| crystal | symmetry | system | functional | remark | result | experimental value |
|---|---|---|---|---|---|---|
| (0001) beta-silicon nitride surface | P6$_{3}$/m | 7.3 Å slab | PBE+D3 | - | electron affinity χ 3.9 eV | Si3N4 (amorphous): electron affinity = 2 eV |
| InGaS2 | Pmn21 | - | GGA-PBEsol | - | m$_{h}$* (harmonic average over directions) 0.482 m_0 | - |
| (100) ZrHfO$_{4}$ surface | I$\bar{4}$m2 | 6.0 Å slab | GGA-PBEsol | - | electron affinity χ 2.9 eV | - |
| Cd$_{5}$S$_{2}$SeTe$_{2}$ | Cm | substitutional chlorine on the sulfur site (ClS) (site 2 of 2), on 1 of 6 sublattice sites | r²SCAN | doubtful: the moment doesn't fit the electron count, so bands are partly filled on this k-mesh | theoretical widest DOS gap near the Fermi level E$_{F}$ 0.424 eV; theoretical HOMO-LUMO gap 0.000 eV | - |
| Cd$_{4}$ZnHg$_{3}$Se$_{8}$ | Cm | - | GGA-PBE | - | formation enthalpy -0.5 eV/atom | - |
| YBi$_{2}$O$_{4}$Cl | P4/mmm | substitutional sulfur on the chlorine site (SCl), on 1 of 4 sublattice sites | r²SCAN | - | lattice parameter a 3.857 angstrom; unit cell dimension c 8.943 angstrom; average of the 20 shortest interatomic distances from the doping site 3.572 angstrom; relative change in volume per atom -0.675 % | - |
| Zn3S2Se | P3m1 | (11-20) surface, 3.9 Å film | GLLB-SC | - | theoretical direct gap E$_{g}$,dir 4.740 eV | - |
| HfSTe | P3m1 | substitutional iodine on the sulfur site (IS), on 1 of 9 sublattice sites | optB88-vdW | doubtful: it includes the strain energy of another functional's geometry | energy of substitution 1.2 eV | - |